{"compound": "(0001) surface of β-Si₃N₄ with NH₂ and NH coverages of 6.0 and 6.0 nm⁻²", "system": "surface N atom (bonded to 2 H and Si, and to Hf of the adsorbate; 0.1 Å above the adsorbate-free surface's top heavy atom) beside the adsorbed product of the step Hf-N-H* + AlMe3 → Hf-N-AlMe2* + CH4 (earlier: HfCl4 binds at N-H and loses Cl as HCl, then NH3 replaces the grafted group's Cl with NH2, releasing HCl (three times)), coverage 0.67 per nm²", "method": "r2SCAN+rVV10", "remark": "the product may have lower forms", "bond distance R(N–H) [angstrom]": 1.02, "bond distance R(N–Si) [angstrom]": 1.78, "interatomic distance of the N-Hf bond (substrate to adsorbate) [angstrom]": 2.45}